DFT results

According to PET-OMAD-S (machine-learned potential), BeCd3Te4 (beryllium cadmium telluride) (Cm, #8) has a Voigt–Reuss–Hill shear modulus of 16.27 GPa, a Young's modulus E in the Hill approximation of 43.33 GPa, an ω_max(Γ) of the simulation cell of 408.2 cm⁻¹, a ΔH_mix relative to CdTe (P63mc) and BeTe (P63mc) of 46.69 meV/atom, a νH of 0.332 and a vL (polycrystal) of 3.348 km/s.